Calculated properties

* ZrTiSi4 (Amm2): PBEsol bulk resistivity at room temperature 20.1 μΩ cm
* tetragonal IrMo₂Ni (I4/mmm): PBEsol bulk resistivity at room temperature 26.5 μΩ cm
* Sc3NiGa3Si2 (P-62m): r²SCAN bulk resistivity at room temperature 32.0 μΩ cm
* trigonal Ge₂MoTi₃ (P-3m1): PBEsol bulk resistivity at room temperature 66.9 μΩ cm
* HfTiGe2Si2 (C2): r²SCAN bulk resistivity at room temperature 13.9 μΩ cm
* tetragonal AgGa₃Sr (I4mm): PBEsol bulk resistivity at room temperature 14.9 μΩ cm
* V3Mo3Si2 (R32): PBEsol bulk resistivity at room temperature 37.2 μΩ cm
* ScPtPdZn (I-4m2): r²SCAN bulk resistivity at room temperature 10.2 μΩ cm
* In3Li (Pm-3m): PBEsol (remark: doubtful: two programs disagree under PBEsol) bulk resistivity at room temperature 8.9 μΩ cm
* orthorhombic BeTa (Cmcm): PBEsol bulk resistivity at room temperature 24.8 μΩ cm
* TiMo7 (Im-3m): PBEsol bulk resistivity at room temperature 5.3 μΩ cm
* hexagonal BaSiZn (P6₃/mmc): r²SCAN (remark: doubtful) bulk resistivity at room temperature 60.7 μΩ cm
* orthorhombic AuBa₂Mg (Amm2): PBEsol bulk resistivity at room temperature 54.0 μΩ cm
* tetragonal CdNiPtZn (I-4m2): PBEsol bulk resistivity at room temperature 4.9 μΩ cm
* ZrNbTi2N4 (Pmm2), on the lattice of ZrNbW2N4: PBEsol bulk resistivity at room temperature 42.0 μΩ cm
* orthorhombic Nb₂PtSi₂ (Immm): PBEsol bulk resistivity at room temperature 25.2 μΩ cm
* cubic Cu₃Ge (tricopper germanide) (Pm-3m): r²SCAN bulk resistivity at room temperature 5.8 μΩ cm
* tetragonal InNbTa₂ (P4/mmm): r²SCAN bulk resistivity at room temperature 28.9 μΩ cm
* Cu (Fm-3m): r²SCAN bulk resistivity at room temperature 1.7 μΩ cm [experimental value: resistivity = 1.67 μΩ cm (293 K, bulk)]
* tetragonal Ag₂Cu₄Pt (I4/mmm): PBEsol bulk resistivity at room temperature 5.7 μΩ cm
* tetragonal AgCu₂Ti (I-4m2): r²SCAN bulk resistivity at room temperature 34.3 μΩ cm
* tetragonal GaIn₂Zr₃ (P4/mmm): r²SCAN bulk resistivity at room temperature 18.5 μΩ cm
* monoclinic Mo₃W₅ (C2): PBEsol bulk resistivity at room temperature 5.4 μΩ cm
* tetragonal CdZr₄ (I4/mmm): r²SCAN bulk resistivity at room temperature 57.9 μΩ cm